DFT results

1. Cd2SSe(100) slab (Pmmn, orthorhombic), slab thickness = 7.8 Å: r2SCAN meta-GGA ionization energy 5.33 eV
2. Na2TiO3, (001) thin film, approx. thickness 8 Å, Li instead of the outermost Na: r2SCAN meta-GGA ionization energy 6.55 eV
3. TiSn2S6, ultrathin sheet: DFT-LDA ionization energy 6.87 eV
4. MgCdZnSe3(11-20) slab (P3m1, trigonal), slab thickness = 6.2 Å: DFT (PBEsol) ionization energy 5.74 eV
5. cesium strontium bromide(11-20) slab (R3c, rhombohedral), slab thickness = 12.5 Å: PBEsol+D3(BJ) ionization energy 6.33 eV
6. ZrSe2I2, Hf atom occupying a Zr lattice site in a sheet, doped with 16.7% hafnium: r2SCAN meta-GGA ionization energy 6.06 eV
7. GeSSe (Pmm2, orthorhombic), ultrathin sheet, 2 monolayers: DFT-LDA (remark: doubtful: the smearing may have much effect on the result) ionization energy 4.46 eV
8. ScCuSSe(100) slab (C2/m, monoclinic), slab thickness = 12.4 Å: HSE06 hybrid DFT ionization energy 5.20 eV
9. Hf2TiS5Se, sheet: DFT (PBEsol) ionization energy 5.86 eV
10. scandium oxyiodide (C2/m, monoclinic), ultrathin sheet, 1L: LAK ionization energy 5.98 eV
11. InSb2Se(010) slab (P-1, triclinic), slab thickness = 13.9 Å: r2SCAN meta-GGA ionization energy 4.92 eV
12. NaLiBe2As2(11-20) slab (P-3m1, trigonal), slab thickness = 3.8 Å: sX-LDA ionization energy 4.55 eV